With r2SCAN+rVV10, we obtain for the H-adatom-decorated vanadium-on-Mo defect in unsupported monolayer MoS2 (2H phase) (remark: not checked against measurements) a pair binding energy (neutral defects, positive = bound) of 1.52 eV.